Simulation summary

## TiN(111) fully covered by NH groups sitting where the next N atoms would be, reaction N-H* + HfCp(NMe2)3 → N-Hf(C5H5)(NMe2)2* + HNMe2 (HfCp(NMe2)3 = (cyclopentadienyl)tris(dimethylamido)hafnium), 0.93 nm² cell
RPBE//r2SCAN+rVV10 results
remark: not checked against measurements; the gaseous product is hardly bound there
E(adsorbed products) − E(separated reactants): 3.22 eV

## amorphous HfO2 with 6.7 OH per nm², reaction [C6H6N]* + GaCl3 → Cl* + [C6H6N]GaCl2 at a full inhibitor layer of aniline (bound by aniline + OH* → C6H6N* + H2O; 4.2 per nm²), less one molecule per cell,, 1.19 nm² cell
r2SCAN+rVV10 results
remark: not checked against measurements; one patch of a glass that a learned potential made
net reaction energy with reactants and products at infinite separation: 0.01 eV

## α-cristobalite SiO2(101) with 4.9 NH2 per nm², reaction N-H* + Hf(NEtMe)4 → N-Hf(NEtMe)3* + HNEtMe (Hf(NEtMe)4 = tetrakis(ethylmethylamido)hafnium), 1.63 nm² cell
r2SCAN+rVV10 results
remark: not checked against measurements; the slab has a lower form; the surface is metastable, as it has a lower form
E(adsorbed products) − E(separated reactants): -1.23 eV
net reaction energy with reactants and products at infinite separation: -0.72 eV
energy cost of desorbing the volatile by-product: 0.52 eV